crystal & theory & remark & Hirshfeld charge on the Rh in the first reactant [e] \\
\hline
bimolecular oxidative-addition reaction between RhCl₃(g) and H₂S(g) producing RhH(SH)Cl₃(g) & ωB97X-D3(BJ) & a ground state's spin is unsure & 0.47 \\